Q: What does r2SCAN give for a (101̄0)-oriented Yb₃AuIn₃Ge₂ surface (P6̄2m) (film 12.6 angstroms in thickness)?
A: The mean distance to the nearest neighbour is 2.864 Å, the distance between the film's outermost nuclei is 11.34 Å and the shortest distance between two atoms is 2.741 Å.

Task: estimate the r2SCAN result for a (001)-oriented La₂Ni₃Si₂ surface (C2/m) (film 5.9 angstroms in thickness).
Answer: mean distance to the nearest neighbour 2.491 Å, distance between the film's outermost nuclei 4.640 Å and shortest distance between two atoms 2.251 Å